First-principles data

According to r²SCAN+rVV10, TiMoSe4 [P-6m2] (remark: doubtful) has a density of states within about 0.2 eV of the Fermi energy of 0.178 states/eV per atom.

At the MS2 level, the Ag-Cu-Ni-Sn compound AgCu3Ni2Sn2 [No. 160] (pressure: 10 GPa) shows a density of states within about 0.2 eV of the Fermi energy of 0.356 states/eV per atom.

According to LDA, SnCdSeTe [Pmm2] has a density of states within about 0.2 eV of the Fermi energy of 0.149 states/eV per atom.

At the vdW-DF level, platinum palladium ruthenium silicide (Pt2Pd3RuSi3) [No. 6] (ε_[100] = -1.5%, uniaxial) shows a density of states within about 0.2 eV of the Fermi energy of 0.397 states/eV per atom.

According to AM05, SnGe [P3m1] (-2.4% biaxial strain in the (0001) plane) has a density of states within about 0.2 eV of the Fermi energy of 0.127 states/eV per atom.

At the PW91 level, a 2D form of vanadium telluride (VTe2) (remark: doubtful) shows a density of states within about 0.2 eV of the Fermi energy of 0.662 states/eV per atom and a spin polarization near EF of -17.07 %.

At the GGA-PBE level, the Ru-Ag compound RuAg [No. 123] (cell parameters taken from RuIr) shows a density of states within about 0.2 eV of the Fermi energy of 1.440 states/eV per atom and an average Fermi velocity of 3.409 10⁵ m/s.

At the TPSS level, Cu3Mg2CdAs4 [P-42m] (on the lattice of Cu3Mg2CdP4) shows a density of states within about 0.2 eV of the Fermi energy of 0.414 states/eV per atom.

According to LDA, ordered W0.5Mo0.5Ni [No. 25] ((100) biaxial strain, ε = +0.8%) has a density of states within about 0.2 eV of the Fermi energy of 0.846 states/eV per atom.

According to GGA-PBE, In3AlSb3As [Pmmm] has a density of states within about 0.2 eV of the Fermi energy of 0.514 states/eV per atom.

According to GGA-PBE, the Pd-Co compound PdCo3 [No. 166] has a density of states within about 0.2 eV of the Fermi energy of 1.171 states/eV per atom, an average Fermi velocity of 2.847 10⁵ m/s, a spin polarization near EF of -71.97 % and a largest on-site spin moment of 1.774 μB.

At the BLYP level, SrHf7 [Pmm2] (+1.5% biaxial strain in the (001) plane) shows a density of states within about 0.2 eV of the Fermi energy of 0.958 states/eV per atom, a ΔE vs. the undeformed cell of 4.929 meV per atom and an average in-plane stress (σxx + σyy)/2 (tensile > 0) of 2.132 GPa.

At the WC level, cubic NbSrO3 ((001) biaxial strain, ε = +0.5%) shows a density of states within about 0.2 eV of the Fermi energy of 0.239 states/eV per atom, a ΔE vs. the undeformed cell of 0.780 meV per atom and an average in-plane stress (σxx + σyy)/2 (tensile > 0) of 1.886 GPa.

At the GGA-PBE level, AgBSi [No. 194] (pressure: 2.5 GPa) shows a density of states within about 0.2 eV of the Fermi energy of 0.155 states/eV per atom.

At the SCAN level, ordered PbSi0.5Ge1.5 [No. 156] ((0001) biaxial strain, ε = +1%) shows a density of states within about 0.2 eV of the Fermi energy of 0.156 states/eV per atom.

According to LDA, tin molybdenum selenide (SnMoSe4) [No. 10] has a density of states within about 0.2 eV of the Fermi energy of 0.525 states/eV per atom, a shear modulus (VRH average) of 28.25 GPa and a VRH Young's modulus of 71.32 GPa.

According to AM05, hafnium tungsten nitride (HfW2N3) [No. 164] has a density of states within about 0.2 eV of the Fermi energy of 0.401 states/eV per atom.

At the GGA-PBEsol level, yttrium manganese iron oxide (Y2MnFeO6) [No. 187] (remark: not the ground state) shows a density of states within about 0.2 eV of the Fermi energy of 0.294 states/eV per atom, a spin polarization near EF of 34.93 % and a largest on-site spin moment of 3.171 μB.

At the SCAN level, the Ag-In compound AgIn [No. 156] (ε_[0001] = +0.8%, uniaxial) (remark: doubtful) shows a density of states within about 0.2 eV of the Fermi energy of 0.302 states/eV per atom.

According to GGA-PBEsol, CoPt3Ge2Si2 [No. 6] has a density of states within about 0.2 eV of the Fermi energy of 0.294 states/eV per atom.

At the GGA-PBE level, MoZrGeSi3 [No. 38] (-2.25% [100] uniaxial strain, lateral dimensions fixed) shows a density of states within about 0.2 eV of the Fermi energy of 0.389 states/eV per atom.

According to r²SCAN, rock-salt ZrN [No. 225] has a density of states within about 0.2 eV of the Fermi energy of 0.312 states/eV per atom and an average Fermi velocity of 10.76 10⁵ m/s.

According to PBE+D3(BJ), MoVS2Se2 [No. 156] (cell parameters taken from NbMoS2Se2) has a density of states within about 0.2 eV of the Fermi energy of 0.288 states/eV per atom, a spin polarization near EF of -48.99 % and a largest on-site spin moment of 0.777 μB.

At the PW91 level, the Bi-Pd compound BiPd [No. 194] (+2.4% [1-100] uniaxial strain, lateral dimensions fixed) shows a density of states within about 0.2 eV of the Fermi energy of 0.519 states/eV per atom, an average Fermi velocity of 8.206 10⁵ m/s, a ΔE vs. the undeformed cell of 4.349 meV per atom and a σ (uniaxial, tension positive) of 2.379 GPa.